Simulation summary

compound	space group	case	functional	remark	result
LaAgZnTeO6	#4	temperature: 300	Boltzmann equation in r2SCAN	-	average κL (r2SCAN, 300 K) 1.77 W m-1 K-1; lowest principal lattice thermal conductivity at room temperature from the phonon Boltzmann equation with r2SCAN force constants 1.46 W m-1 K-1; κL anisotropy (max/min) at room temperature from the r²SCAN phonon BTE 1.35; average frequency-normalised phonon broadening at room temperature at the r2SCAN level 5.1 %; off-diagonal fraction κOD/κL at room temperature (BTE, r2SCAN) 25.36 %
andalusite-type Al2GeO5	-	-	TASK	-	calculated TASK lowest direct band gap minus fundamental band gap 0.00 eV
Cs2HgSiTe4	#5	-	r2SCAN+rVV10	-	mean atomic volume 40 Å³ per atom
MgAs2Te2Se2	R-3m	-	vdW-DF-cx	-	mass per unit volume 5.68 g/cm³; energy relative to competing phases 14 meV/atom
Zn2PtO4	Imma	-	r2SCAN meta-GGA	-	rigidity modulus 57 GPa; Young's modulus (Y) 153 GPa
LiGa3Al6SnAs10	#160	-	HSE06 hybrid DFT	-	calculated min. direct gap 1.91 eV
GaSbO4	#109	temperature: 300	r2SCAN meta-GGA	-	phonon thermal conductivity along the c axis at room temperature from r2SCAN Boltzmann transport calculations 28.28 W m-1 K-1
SiC	#164	-	TASK	-	calculated TASK lowest direct band gap minus fundamental band gap 1.68 eV
RhIr3Sb4Se4	#146	-	r2SCAN meta-GGA	-	bulk modulus B 137 GPa
cubic Laves phase ZrFe2	-	-	DFT (PBEsol)	-	phonon-limited resistivity along the most conductive direction at room temperature 25.84 micro-ohm cm; average current spin polarisation with electron–phonon scattering alone 38 %; magnitude of the average transport spin polarization (electron–phonon scattering only) 38 %; phonon-limited current spin polarization P, maximized over direction 38 %
ScGaTi2NbSbO12	Cm	-	r2SCAN meta-GGA	-	ΔHf -2.8 eV atom⁻¹
ReN3	#59	-	r2SCAN meta-GGA	-	mass per unit volume 8.87 g/cm³; energy relative to competing phases 516 meV/atom; cohesive energy Ec 4.96 eV atom⁻¹; density of states at the Fermi energy 0.32 per eV per atom
LaNb11WO29	#8	-	r2SCAN meta-GGA	-	mass per unit volume 5.17 g/cm³; energy relative to competing phases 51 meV/atom; cohesive energy Ec 6.78 eV atom⁻¹; density of states at the Fermi energy 0.20 per eV per atom
TlSb	Fm-3m	-	r2SCAN meta-GGA	-	rigidity modulus 15 GPa; Young's modulus (Y) 40 GPa
Mg4Al2Te7	#5	-	HSE06 hybrid DFT	-	calculated min. direct gap 2.93 eV
Bi3InTa4O16	#1	-	Boltzmann equation in r2SCAN	-	off-diagonal fraction κOD/κL at room temperature (BTE, r2SCAN) 37.63 %; κL,max/κL,min (r2SCAN, 300 K) 1.2; minimum over directions of the r2SCAN lattice thermal conductivity (LTC) at room temperature 1.56 W m-1 K-1; average frequency-normalised phonon broadening at room temperature at the r2SCAN level 3.9 %; directionally averaged lattice thermal conductivity κL at room temperature from the r2SCAN phonon BTE 1.75 W m-1 K-1
ZrGe2O6	#136	-	r2SCAN meta-GGA	-	net magnetization 0.0 μB/atom
BaCeP2	#166	-	HSE06 hybrid DFT	-	calculated min. direct gap 1.24 eV
LiZnGaGeP2S2	P-4	-	HSE06 hybrid DFT	-	ΔHf -0.7 eV atom⁻¹
BeSiN2	P-4m2	-	r2SCAN meta-GGA	-	rigidity modulus 194 GPa; Young's modulus (Y) 461 GPa
Nb2InN	#194	-	r2SCAN meta-GGA	-	mass per unit volume 8.40 g/cm³; energy relative to competing phases 116 meV/atom; cohesive energy Ec 5.69 eV atom⁻¹; density of states at the Fermi energy 0.46 per eV per atom
ZnW6O12	#148	-	r2SCAN meta-GGA	-	rigidity modulus 80 GPa; Young's modulus (Y) 199 GPa
MnHfSi2Se6	#146	temperature: 300	r2SCAN+rVV10	without scattering by spins	r2SCAN-BTE phonon thermal conductivity at room temperature, maximised over all directions 3.97 W m-1 K-1; average lattice thermal conductivity κL at room temperature without isotope scattering (Boltzmann transport equation, r2SCAN) 3.08 W m-1 K-1; r2SCAN-BTE κl ∥ a at room temperature 3.97 W m-1 K-1; component of the lattice thermal conductivity tensor along b at room temperature (DFT-r2SCAN, BTE) 3.97 W m-1 K-1; phonon thermal conductivity along the c axis at room temperature from r2SCAN Boltzmann transport calculations 1.21 W m-1 K-1
ScAlTeO6	#149	temperature: 300	Boltzmann equation in r2SCAN	-	directionally averaged lattice thermal conductivity κL at room temperature from the r2SCAN phonon BTE 14.52 W m-1 K-1; lowest principal lattice thermal conductivity at room temperature from the phonon Boltzmann equation with r2SCAN force constants 11.59 W m-1 K-1; κL anisotropy (max/min) at room temperature from the r²SCAN phonon BTE 1.38; average relative linewidth ⟨Γ/ω⟩ at room temperature from the r2SCAN phonon Boltzmann equation 0.80 %; off-diagonal fraction κOD/κL at room temperature (BTE, r2SCAN) 1.00 %
Ba7Mn4O15	#14	-	r2SCAN+U	-	bulk modulus B 103 GPa
AlMoO3	#194	temperature: 300, grain: 20	Boltzmann equation in PET-OMat, on a structure that the potential relaxed and DFT didn't	-	phonon ⟨Γ/ω⟩ at room temperature (MLIP, BTE) 0.53 %; relative coherence contribution to the lattice thermal conductivity at room temperature (BTE, machine-learned potential) 0.33 %; 4ph share of the total scattering rate of heat-carrying phonons at room temperature (phonon BTE with an ML potential) 2.0 %; Λ at κ_cum/κL = 0.5 (MLP-based phonon BTE, 300 K) 119.1 nm
NaB7N7(H2PO2)	#2	-	r2SCAN+rVV10	-	mass per unit volume 2.16 g/cm³; cohesive energy Ec 6.03 eV atom⁻¹
CaMg2	#227	-	r2SCAN meta-GGA	-	mass per unit volume 1.74 g/cm³; energy relative to competing phases -51 meV/atom; cohesive energy Ec 1.97 eV atom⁻¹; density of states at the Fermi energy 0.59 per eV per atom
FeBeGe	#107	temperature: 300	r2SCAN meta-GGA	-	r2SCAN-BTE phonon thermal conductivity at room temperature, maximised over all directions 18.21 W m-1 K-1; average lattice thermal conductivity κL at room temperature without isotope scattering (Boltzmann transport equation, r2SCAN) 18.41 W m-1 K-1; four-phonon contribution to the total scattering rate of heat-carrying phonons at room temperature (BTE, r2SCAN) 3.9 %; mean free path above which phonons carry half of the heat at room temperature (Boltzmann transport, r²SCAN) 48.1 nm; r2SCAN-BTE κl ∥ a at room temperature 18.21 W m-1 K-1; component of the lattice thermal conductivity tensor along b at room temperature (DFT-r2SCAN, BTE) 18.21 W m-1 K-1
RbAuAl2Te4	#142	-	r2SCAN meta-GGA	-	ΔHf -0.6 eV atom⁻¹
Cu2SO4	#70	-	r2SCAN+U	-	calculated energy band gap 2.0 eV
Fe4CoNi	P-3m1	transition: Curie	r2SCAN linear response	-	mean-field Curie temperature from linear-response theory 2694 K; Curie-Weiss temperature from linear response 2224 K; magnon band width W_mag (linear-response method) 1267 meV